Computed values

Within r²SCAN with HSE06 band edges, Ni on Hf's site in Hf2(CN2)N2 (P-3m1) is found to have a transition level ε(−3/−4) measured down from the CBM of 0.05 eV. A Ho substitutional on Al in hexagonal tungsten bronze-type AlF3 (Wyckoff 8d, x = 0.25, y = 0.25, z = 0) was studied in r²SCAN with HSE06 band edges (remark: 4f levels left out), where its transition level ε(0/−2) measured down from the CBM equals 0.03 eV. An O substitutional on N in Ba2VN3 (Cmce, #64) (8f site at (0, 0.1, 0.37)) was studied in r²SCAN with HSE06 band edges (remark: further charges may be stable), where its transition level ε(+1/0) measured down from the CBM equals 0.04 eV. Within r²SCAN with HSE06 band edges, a Si substitutional on B in Ba2BN2F (Pnma, #62) is found to have a transition level ε(−1/−2) measured down from the CBM of 0.15 eV. Within r²SCAN with HSE06 band edges, a Fe substitutional on vanadium in β-AgVO3 (Cm, #8) (crystallographic site 2a located at 0.42, 0, 0.64) (remark: further charges may be stable) is found to have a transition level ε(−1/−2) measured down from the CBM of 0.84 eV. A Sr self-interstitial in monoclinic SrNb2O6 was studied in r²SCAN with HSE06 band edges (remark: further charges may be stable), where its transition level ε(+2/+1) measured down from the CBM equals 0.37 eV. A vanadium substitutional on Li in Li7NbO6 (R3, #146) (9b position, fractional coordinates 0.01, 0.39, 0.46) was studied in r²SCAN with HSE06 band edges (remark: The perfect crystal gains by a distortion that a defect or a carrier set off in another calculation, so it is probably unstable at 0 K, and these numbers are for the undistorted form), where its transition level ε(+1/0) measured down from the CBM equals 1.08 eV and its transition level ε(0/−1) measured down from the CBM equals 0.34 eV. A W antisite on the N site in Mg3WN4 (Pmn21, #31) (crystallographic site 2a located at 0, 0.83, 0.14) was studied in HSE06 hybrid DFT (remark: further charges may be stable), where its transition level ε(−2/−3) measured down from the CBM equals 0.06 eV. Within r²SCAN with HSE06 band edges, a Ti self-interstitial in tetragonal perovskite BaTiO3 (remark: further charges may be stable; By its imaginary polar vibration the perfect crystal would distort at 0 K, and these numbers are for the undistorted form) is found to have a transition level ε(+4/+3) measured down from the CBM of 0.84 eV. Within HSE06 hybrid DFT, a Ga substitutional on Ge in zinc-blende Ge0.5Si0.5 (F-43m, #216) is found to have a transition level ε(0/−1) measured down from the CBM of 1.07 eV. A Nb substitutional on Ti in RbTi2Br9 (P2/c, #13) was studied in HSE06 hybrid DFT, where its transition level ε(0/−1) measured down from the CBM equals 0.39 eV. Within r²SCAN with HSE06 band edges, a Pd antisite on the La site in LaPdSbO6 (P312, #149) is found to have a transition level ε(−2/−3) measured down from the CBM of 0.31 eV. Mo on V's site in Zn2VN3 (Cmc21) was studied in DD-RSH-CAM (remark: further charges may be stable), where its transition level ε(+1/0) measured down from the CBM equals 0.41 eV. Within r²SCAN with HSE06 band edges, a Cl substitutional on O in Ba8In8O19 (Cm, #8) (4b position, fractional coordinates 0.28, 0.39, 0.22) (remark: further charges may be stable) is found to have a transition level ε(+1/−1) measured down from the CBM of 0.26 eV. An O vacancy in La2ScAlO6 (P21/c, #14) (at (0.19, 0.01, 0.26) on a 4e lattice site) was studied in r²SCAN with HSE06 band edges, where its transition level ε(−1/−2) measured down from the CBM equals 0.24 eV. A Ti self-interstitial in TiSn9O20 (C2/m, #12) was studied in r²SCAN with HSE06 band edges (remark: further charges may be stable), where its transition level ε(+4/+3) measured down from the CBM equals 0.81 eV. Cu on Hg's site in stannite Cu2HgSiTe4 (I-42m) was studied in DD-RSH-CAM, where its transition level ε(0/−1) measured down from the CBM equals 1.09 eV. Within r²SCAN with HSE06 band edges, a Ti antisite on the Sr site in K2NiF4-type Sr2TiO4 (remark: further charges may be stable) is found to have a transition level ε(+2/+1) measured down from the CBM of 0.02 eV. Within r²SCAN with HSE06 band edges, a Co substitutional on Ca in scheelite-type CaSeO4 (remark: further charges may be stable) is found to have a transition level ε(−2/−3) measured down from the CBM of 0.27 eV. Within r²SCAN with HSE06 band edges, a Ga self-interstitial in Ba4Ga2O7 (P21/c, #14) is found to have a transition level ε(−2/−3) measured down from the CBM of 0.21 eV. Within r²SCAN with HSE06 band edges, a K self-interstitial in beta-K2CO3 (remark: further charges may be stable) is found to have a transition level ε(+1/0) measured down from the CBM of 0.86 eV. A F substitutional on O in monoclinic AlNbO4 (on the 4i (0.14, 0, 0.03) site) was studied in r²SCAN with HSE06 band edges, where its transition level ε(+1/0) measured down from the CBM equals 0.95 eV. Within DD-RSH-CAM, a Si vacancy in ordered TiPtSn0.5Si0.5 (Pm, #6) (crystallographic site 1a located at 0.25, 0, 0.24) is found to have a transition level ε(−3/−4) measured down from the CBM of 0.03 eV. F on O's site in Ba2BiTaO6 (C2/m) (site 8j at 0.03 0.27 0.31) was studied in r²SCAN with HSE06 band edges (remark: The perfect crystal gains by a distortion that a defect or a carrier set off in another calculation, so it is probably unstable at 0 K, and these numbers are for the undistorted form), where its transition level ε(+1/0) measured down from the CBM equals 0.79 eV, its transition level ε(0/−1) measured from the VBM equals 2.90 eV and its transition level ε(0/−1) measured down from the CBM equals 0.64 eV.